DFT results

elementary step N2H4* → 2 NH2* on an Rh(211) slab with 1.7 EtCp/nm² precoverage, supercell area of 1.78 nm² by harmonic transition-state theory on rev-vdW-DF2 (remark: this method missed its lab check on clean surfaces' barriers; any barrier to entering the layer is left out) → log10 of the probability of reaction per impinging gas molecule at 300 °C, provided the layer does not block it 0.0
reaction Mo(CH2CHCH2)Cp(CO)2* → Mo(CH2CHCH2)Cp(CO)* + CO* on Mo(321) precovered with 6.6 CO per nm², supercell area of 1.67 nm² by harmonic transition-state theory on rev-vdW-DF2 (remark: this method missed its lab check on clean surfaces' barriers; the saddle has no imaginary mode on a rigid slab; any barrier to entering the layer is left out; the saddle is mainly another motion than the bond's breaking; may be too fast, as any rise to the separated fragments isn't counted) → log10 of the probability of reaction per impinging gas molecule at 300 °C, provided the layer does not block it 0.0
CH3OH* dissociation to CH3O* + H* on CO/Ru(10-15) with 8.9 CO species/nm², supercell area of 1.35 nm² by harmonic transition-state theory on rev-vdW-DF2 (remark: this method missed its lab check on clean surfaces' barriers; the layer rearranges into a higher form than its reference, and a lower one may exist; the search may have missed a lower arrangement of the layer; any barrier to entering the layer is left out) → log10 of the probability of reaction per impinging gas molecule at 300 °C, provided the layer does not block it -0.3
the reaction IrH(CO)4* → Ir(CO)4* + H* on Ir(111) precovered with 7.8 O per nm², 1.03 nm² cell by harmonic transition-state theory on optB88-vdW//rev-vdW-DF2 (remark: the same calculation in rev-vdW-DF2 missed its lab check on clean surfaces' barriers; the layer rearranges into a higher form than its reference, and a lower one may exist; may be too fast, as any rise to the separated fragments isn't counted) → log10 of the probability of reaction per impinging gas molecule at 300 °C, provided the layer does not block it 0.0